Calculated properties

GdPdZn2 (Cmcm, orthorhombic)
functional: DFT-r2SCAN
remark: the magnetic order is undecided
magnetic moment per atom: 0.00 μ_B/atom

CsMgFeF6 (Imma)
functional: r2SCAN+U
magnetic moment per atom: 0.00 μ_B/atom

Rb2Pb2O3 (I213, cubic)
functional: HSEsol
magnetic moment per atom: 0.00 μ_B/atom

NaVO2 (R-3m, rhombohedral)
functional: DFT-r2SCAN
remark: the magnetic order is undecided
magnetic moment per atom: 0.00 μ_B/atom

NdFeO3 (Pnma, orthorhombic)
functional: r2SCAN+U
remark: 4f moments left out
magnetic moment per atom: 0.00 μ_B/atom

FeP4O11 (P-1, triclinic)
functional: r2SCAN+U
remark: the magnetic order is undecided
magnetic moment per atom: 0.00 μ_B/atom

AlGeTe3 (R-3, rhombohedral)
functional: r2SCAN+rVV10
magnetic moment per atom: 0.00 μ_B/atom

Nb3P (I-4, tetragonal)
functional: DFT-r2SCAN
magnetic moment per atom: 0.00 μ_B/atom

SmPtGe2 (Immm, orthorhombic)
functional: DFT-r2SCAN
remark: 4f moments left out
magnetic moment per atom: 0.00 μ_B/atom

CaBeP (P63/mmc)
functional: DFT-r2SCAN
magnetic moment per atom: 0.00 μ_B/atom

rock salt LuBi
functional: DFT-r2SCAN
magnetic moment per atom: 0.00 μ_B/atom

CaAl2O(BO3)2 (R-3c, rhombohedral)
functional: DFT-r2SCAN
magnetic moment per atom: 0.00 μ_B/atom

K2PtCl6-type Rb2TeCl6
functional: r2SCAN+rVV10
magnetic moment per atom: 0.00 μ_B/atom

tetragonal Heusler Rh2FeSn
functional: DFT-r2SCAN
magnetic moment per atom: 1.03 μ_B/atom
measured: saturation moment per atom 0.925 μB (tetragonally distorted Heusler, 4.2 K)

YRh4In3 (R-3m, rhombohedral)
functional: DFT-r2SCAN
magnetic moment per atom: 0.00 μ_B/atom

Mn2Fe3Al4 (C2/m, monoclinic)
functional: DFT-r2SCAN
remark: the magnetic order is undecided
magnetic moment per atom: 0.00 μ_B/atom